First-principles data

r²SCAN ΔSCF on r²SCAN+rVV10 geometries gives a surface Al atom (bonded to 5 O, and to N of the adsorbate; 1.9 Å below the adsorbate-free surface's top heavy atom) beside intact adsorbed tBuNH2 on a-Al2O3 with OH coverage of 7.2 nm⁻² (adsorption density 0.90 nm⁻²) (remark: one small patch, and a learned potential made the glass; the surface is metastable, as it has a lower form; its calibration, in a metal, may not carry over) an Al 2p3/2 core-level binding energy (CLBE, from the surface's pre-adsorption vacuum level, aligned to one measured peak) of 79.83 eV.